Simulation summary

| formula | symmetry | system | theory | remark | equilibrium activation energy of diffusion by W vacancies, from its most stable site (W-rich) [eV] | equilibrium activation energy of diffusion by W vacancies, from its most stable site (C-rich) [eV] |
|---|---|---|---|---|---|---|
| C1 W1 | P-6m2, no. 187 | Li dissolved, chemical-potential range limited by precipitation of the pure elements or by vacancies forming spontaneously, without other compounds as competing phases | PBEsol on r²SCAN geometries | the same calculation in r2SCAN missed its lab check | 11.17 | 10.19 |
| W2C | P-31m | dissolved Co, rich limits set by the pure elements or spontaneous vacancies, ignoring other compounds | r2SCAN | this method missed its lab check; this route is in doubt | 3.89 | 3.85 |